r²SCAN+rVV10 run on InPd₂CsGe (space group No. 129), nonmagnetic calculation finished: calculated band-gap energy = 0.00 eV